First-principles data

At the HSE06 level, La2Ni3Ge [P-6m2] shows a volume of 20 Å³/atom.
According to r2SCAN, SrLaAgSeTe2 [Cmcm] has a mean electron effective mass of 0.69 m_e.